Simulation summary

PtPdSi2 (Pmn21), at a pressure of 12 GPa by GGA-PBEsol => DOS within ~0.2 eV of E_F 0.226 states/eV per atom
NbWS4 (P-6m2) by GGA-PBE => DOS within ~0.2 eV of E_F 0.419 states/eV per atom